{"formula": "ordered HgSe0.5Te0.5", "sg": "R3m, #160", "case": "+1.5% isotropic strain within the (11-20) plane", "xc": "r²SCAN", "strain normal to the (11-20) plane [%]": -1.446}
{"formula": "Al1 In1 O6 Sn1 Sr1", "sg": "R3, #146", "case": "-2% isotropic strain within the (11-20) plane", "xc": "r²SCAN", "strain normal to the (11-20) plane [%]": 1.056}